Simulation summary

* trigonal TiSSe (P3m1), sheet, 1L nanosheet: DFT-PBEsol N(E) within ~0.2 eV of EF 0.265 states/eV per atom
* orthorhombic Ga₂InAs₃ (Imm2): SevenNet-l3i5 (machine-learned potential) atomic volume 25.7 Å³ per atom
* Bi2O2Se (I4/mmm), (100) surface, 5.8 Å film: DFT-PBEsol E_vac − EF 4.28 eV
* Sc2Ge2S5 (P-3m1), sheet, 2 layers: rev-vdW-DF2 cleavage energy Ecl 0.29 J/m^2
* orthorhombic NiPtGe₂ (010) (Pmc2₁), 6.1 Å slab: DFT-PBE N(E) within ~0.2 eV of EF 0.630 states/eV per atom
* trigonal Al₃CuAg (112̄0) (P3m1), 6.3 Å slab: DFT-PBEsol specific surface energy 0.99 J/m^2
* hexagonal ZnLi₅ (P6̄2m): DFT-PBE K0 20 GPa
* hexagonal lanthana (0001), 12.1 Å slab: DFT-PBEsol CBM depth below vacuum 1.54 eV [expt.: La2O3 (P-3m1): electron affinity = 1.9 eV]
* cubic PtSrSi (P2₁3), potassium on the strontium site, 1/8 substitution: DFT-PBEsol substitution energy E_sub 1.69 eV
* C49 hafnium disilicide (110), 3.6 Å slab: DFT (r2SCAN) (remark: doubtful) N(E) within ~0.2 eV of EF 0.570 states/eV per atom
* rhombohedral GeGa₂Te₄ (R3m), sheet, 2-layer slab: rVV10 (remark: doubtful) E_vac − EF 4.94 eV
* 6R-tantalum(IV) sulfide, neutral sulfur vacancy (site 3 of 4), supercell of 24 atoms, under sulfur-rich conditions: rVV10 E_form 3.27 eV